DFT results

Measurements on GeS (amorphous) find a density of 3.31 g/cm³ (red-brown form, specific gravity). DFT-r2SCAN gives rock-salt GeS in Fm-3m a D_calc of 4.429 g/cm3, an avg. NN distance rNN of 2.697 angstrom, a cell length a of 5.395 angstrom and a mean S-site bond distance (CN = 6) of 2.697 angstrom. DFT-HSE06 gives Hf₂Ta₂CN₃ in P4mm, no. 99 an atomic volume of 11.2 A^3/atom.